Computed values

Crystal & Symmetry & Theory & Result \\
\hline
orthorhombic B4Co2Mn & Immm, no. 71 & MACE-MPA-0 (machine-learned potential) & formation energy per atom -0.4 eV atom⁻¹ \\
cubic IrRhTa6 & Pm-3, no. 200 & HSE06 & cell volume per atom 17 Å³/atom \\